Simulation summary

Q: What does DFT (PBE) give for CrNiAg4 [#180]?
A: The ΔH_f is 0.4 eV/atom.